DFT results

Calculations on Zn₂Hg₂SSe₃ (P3m1, #156) with PET-MAD-S 1.6 (machine-learned potential) yield a ΔEf of -0.5 eV/atom.
With DFT-r2SCAN, we obtain for KCoO2 (P63/mmc) a ΔEf of -1.4 eV/atom.
Calculations on Na₂AuCuSe₂ (C2/m, #12) with DFT-PBEsol yield a ΔEf of -0.5 eV/atom.
Calculations on HgZn₃Se₃Te (P3m1, #156) with DFT-r2SCAN yield a ΔEf of -0.6 eV/atom.
With SCAN+rVV10, we obtain for B5PAs2Sb2 (I-4m2) a ΔEf of 0.1 eV/atom.
Calculations on Pt₇NiGe₄ (C2/m, #12) with DFT-PBEsol yield a ΔEf of -0.3 eV/atom.
With rVV10, we obtain for niobium tetratelluride (NbTe₄) (P4/mcc, #124) (remark: doubtful: it includes the strain energy of another functional's geometry) a ΔEf of -0.2 eV/atom.
Calculations on SrPd₂In (Pmma, #51) with DFT-PBEsol yield a ΔEf of -0.6 eV/atom.
With DFT-PBEsol, we obtain for NdSCl (P4/nmm, #129) a ΔEf of -2.1 eV/atom.
Calculations on Mo4Ag (I4/m) with DFT (LDA) (remark: doubtful: it includes the strain energy of another functional's geometry) yield a ΔEf of 0.4 eV/atom.
Calculations on Mo₂Pt₂S₅Te₃ (P3m1, #156) with r2SCAN+D3(BJ) yield a ΔEf of -0.3 eV/atom.
Calculations on W₂CoNiAl₄ (P4mm, #99) with DFT-r2SCAN yield a ΔEf of -0.3 eV/atom.
Calculations on Mg₂Ge₂P₃As (Pm, #6) with SevenNet-0 (machine-learned potential) yield a ΔEf of -0.3 eV/atom.
Calculations on TiPt₂Se₃Te₃ (P3m1, #156) with HSE06+D3(BJ) yield a ΔEf of -0.6 eV/atom.
With DFT-r2SCAN, we obtain for Pt₂CoSi (Fmmm, #69) a ΔEf of -0.4 eV/atom.
With DFT-r2SCAN, we obtain for Hg₃Cd₂Se₅ (R3̄m, #166) a ΔEf of -0.3 eV/atom.